DFT results

Compound & Symmetry & System & Method & Remark & E_vac − E_VBM [eV] \\
\hline
monoclinic Ru3Sr2O8 & C2/m & (100) facet, Sr-terminated, with 4 O beneath, from the bulk band edges & hybrid DFT (HSE06) & The ionisation energy lies outside the usual range, so it may be wrong & 2.8 \\
cubic SnPtTe & P213 & (210) facet, Te-terminated, with Pt beneath, from the bulk band edges & hybrid DFT (HSE06) & - & 5.0 \\
LuPS4 & P21/c & (100) surface, ending in S over S and S, from the bulk band edges & hybrid DFT (HSE06) & - & 7.1 \\
monoclinic BaPtP2O8 & C2/m & (001) facet, terminated by a half-occupied layer of Ba, with O beneath, from the bulk band edges & hybrid DFT (HSE06) & - & 4.2 \\
monoclinic BiTe2 & C2/m & (010) facet, BiTe2-terminated, with BiTe2 beneath, from the bulk band edges & r2SCAN+rVV10 & - & 4.9 \\
monoclinic CdC6O4Cl2·3H2O & C2/c & (010) facet, terminated by 2 H, with a half-occupied layer of O4H4 and 2 Cl beneath, from the bulk band edges & r2SCAN+rVV10 & - & 5.5 \\
triclinic Mo3KCsO10 & P-1 & (001) facet, O-terminated, with Cs beneath, from the bulk band edges & DFT (r2SCAN) & - & 6.8 \\
orthorhombic Y3Gd5O12 & I212121 & (101) facet, YO3-terminated, with 2 Gd beneath, from the bulk band edges & DFT (r2SCAN) & - & 4.9 \\
triclinic Sr6MnInB6O18 & P-1 & (1-12) facet, O-terminated, with O, 2 O, B and Sr beneath, from the bulk band edges & r2SCAN+U & - & 5.4 \\
stannite-type CdCu2GeTe4 & - & (101) facet, terminated by a half-occupied layer of Cd, with Te beneath, from the bulk band edges & hybrid DFT (HSE06) & - & 5.1 \\
BaNi2V2O8 & R-3 & (01-15) surface, ending in O over 2 O, from the bulk band edges & r2SCAN+U & - & 7.4 \\
triclinic Gd2CuS2O14Te2 & P-1 & (010) facet, O-terminated, with O and GdSO2Te beneath, from the bulk band edges & DFT (r2SCAN) & - & 6.8 \\
two-layer pseudowollastonite (calcium metasilicate) & - & (10-1) facet, O-terminated, with Ca beneath, from the bulk band edges & hybrid DFT (HSE06) & - & 8.5 \\
3R-silver indium oxide & - & (11-20) facet, AgInO2-terminated, with AgInO2 beneath, from the bulk band edges & hybrid DFT (HSE06) & - & 5.7 \\
orthorhombic germanium diselenide (GeSe2) & Ibam & (100) facet, Se-terminated, with Ge beneath, from the bulk band edges & r2SCAN+rVV10 & - & 6.0 \\
monoclinic C2H3CuN4S & P21/c & (001) facet, terminated by a half-occupied layer of N, with H beneath, from the bulk band edges & r2SCAN+rVV10 & - & 5.7 \\
monoclinic Ti6Sr2O13 & C2/m & (100) facet, terminated by a half-occupied layer of O, with Sr beneath, from the bulk band edges & r2SCAN+U & - & 3.2 \\
trigonal ScFe2F9 & P-3m1 & (01-11) facet, terminated by a half-occupied layer of F, with Fe2ScF6 beneath, from the bulk band edges & r2SCAN+U & - & 10.9 \\
Ba2CaV2O8 & R-3m & (01-15) surface, ending in O over 2 O, O and Ba2CaV2, from the bulk band edges & hybrid DFT (HSE06) & - & 7.4 \\
trigonal Cd2CaP2 & P-3m1 & (0001) facet, Cd-terminated, with P beneath, from the bulk band edges & DFT (r2SCAN) & - & 4.1 \\
wurtz-stannite CdAg2GeS4 & - & (110) facet, Cd-terminated, with S beneath, from the bulk band edges & DFT (r2SCAN) & - & 5.6 \\
MgSiTeO6 & P-31c & (0001) surface, ending in half a plane of Mg over 3 O, from the bulk band edges & hybrid DFT (HSE06) & - & 7.7 \\
monoclinic BaCaVO9P2 & P21/c & (10-2) facet, Ba-terminated, with O beneath, from the bulk band edges & r2SCAN+U & - & 4.5 \\
krauskopfite (BaSi2O4(OH)2·2H2O) & - & (100) facet, terminated by H (out of OH), with a half-occupied layer of O2H2, H, O (out of OH) and O beneath, from the bulk band edges & hybrid DFT (HSE06) & - & 7.2 \\